Simulation summary

## Li2Ag(CO3)2 (space group P-1)
r2SCAN results
distance to the next valence band of its spin: 0.42 eV

## Ti5CuGa4 (space group P4/mmm, #123)
r2SCAN results
mean Bader basin volume (Ti): 11.8 Å³
mean Bader basin volume (Cu): 17.3 Å³
mean Bader basin volume (Ga): 19.0 Å³